| crystal | symmetry | theory | result |
|---|---|---|---|
| triclinic Na<sub>4</sub>NiTeO<sub>6</sub> | P-1, triclinic | r2SCAN+U | number of electrons in occupied 2p states per O atom 5.2; centroid of the occupied O 2p PDOS (E<sub>VBM</sub> = 0) -2.33 eV |
| AgNbO3 | Cmcm | DFT-r2SCAN | number of electrons in occupied 4d states per Ag atom 9.9; centroid of the occupied Ag 4d PDOS (E<sub>VBM</sub> = 0) -1.43 eV; number of electrons in occupied 4d states per Nb atom 2.5; centroid of the occupied Nb 4d PDOS (E<sub>VBM</sub> = 0) -4.64 eV; number of electrons in occupied 2p states per O atom 4.9; centroid of the occupied O 2p PDOS (E<sub>VBM</sub> = 0) -3.21 eV |